Calculated properties

Within r2SCAN+rVV10, Hg₂SiTe₄(112) (space group No. 82) is found to have a γ_surf of 0.4 J/m^2. Within r2SCAN meta-GGA, Sc₁₁Ge₁₀(101) (space group No. 139) is found to have a γ_surf of 1.2 J/m^2.